First-principles data

Q: What does SevenNet-0 (machine-learned potential) give for BaY2O3 (C2/m)?
A: The energy of formation is -2.76 eV per atom.

Task: estimate the HSEsol result for YAu2Ge2 (I4/mmm) (3 GPa) (remark: without LO-TO splitting).
Answer: top optical phonon 314 cm⁻¹

Q: What does vdW-DF3-opt1 give for SrMgSe2 (R-3m)?
A: The lowest optical phonon at the zone centre (negative if imaginary) is 117.4 cm⁻¹.

Task: estimate the PET-OMat-S (machine-learned potential) result for Zn2GeSiAs4 (I-42m).
Answer: energy of formation -0.15 eV per atom

Q: What does hybrid DFT (HSE06) give for CaN6 (P21/m)?
A: The calculated band gap is 4.70 eV.

Q: What does vdW-DF2 give for NbCdI4 (C2/m)?
A: The density of states within about 0.2 eV of the Fermi level is 0.841 states/eV per atom.

Task: estimate the DFT (r2SCAN) result for GeSiC2 (P-4m2) (8 GPa).
Answer: change in volume -3.494 %

Task: estimate the DFT (PBEsol) result for molybdenum phosphide (P-6m2) (ε_biax = +3% in the (11-20) plane, all other strains zero).
Answer: lowest optical phonon at the zone centre (negative if imaginary) 359.4 cm⁻¹

Q: What does r2SCAN+D4 give for selenium oxydifluoride (P21/m)?
A: The calculated band gap is 4.58 eV.

Q: What does HSE06+D3(BJ) give for C2F6S (P21/m) (2 GPa)?
A: The lowest optical phonon at the zone centre (negative if imaginary) is 29.23 cm⁻¹.

Q: What does DFT (r2SCAN) give for Li2MgSnSe4 (I-4)?
A: The density is 3.799 g/cm³, the mean distance to the nearest neighbour is 2.550 Å, the lattice constant a is 5.982 Å, the lattice constant c is 11.55 Å and the mean distance from the Li site to its 4 nearest neighbours is 2.566 Å.
As measured, Li2MgSnSe4 (orthorhombic) has a density of 3.867 g/cm³ (calculated from X-ray cell).

Task: estimate the r2SCAN+D3(BJ) result for Sr3CaSiGeO8 (C2).
Answer: energy of formation -3.04 eV per atom

Q: What does hybrid DFT (HSE06) give for Lu2Si2Se7 (C2/m)?
A: The mean electron mass is 0.30 electron masses.

Task: estimate the DFT (PBEsol) result for BaSrScTaO6 (Cm).
Answer: mean electron mass 0.64 electron masses

Task: estimate the SevenNet-l3i5 (machine-learned potential) result for AgSc4AlSe8 (P-42m).
Answer: energy of formation -1.18 eV per atom

Task: estimate the hybrid DFT (HSE06) result for PbSb2S4 (R-3m).
Answer: calculated smallest direct gap 0.981 eV
In the lab, PbSb2S4 (zinkenite, F5_6 orthorhombic, Pnma) shows a band gap of 1.38 eV (77 K, photoconductivity spectra).